DFT results

Calculations on the reaction O-H* + CrO2Cl2 → O-CrO2Cl* + HCl (first ligand exchange) on SiO₂(101) surface (α-cristobalite) bearing 4.9 OH/nm² as single silanols (1.63 nm² surface cell) with transition-state theory on ωB97M-V//r²SCAN+rVV10 (remark: r2SCAN+rVV10 missed its lab check on barriers) yield a log10 of the rate of crossing the barrier in s⁻¹ (from the gas at 1 Torr, per free site, 100 °C) of -5.0, a log10 of the rate of crossing the barrier in s⁻¹ (from the gas at 1 Torr, per free site, 200 °C) of -3.9, a log10 of the rate of crossing the barrier in s⁻¹ (from the gas at 1 Torr, per free site, 300 °C) of -3.2, a log10 of the rate of crossing the barrier in s⁻¹ (from the gas at 1 Torr, per free site, 400 °C) of -2.7, a log10 of the rate constant of crossing the barrier in s⁻¹ (from the adsorbed state, 100 °C) of 1.8 and a log10 of the rate constant of crossing the barrier in s⁻¹ (from the adsorbed state, 200 °C) of 3.8.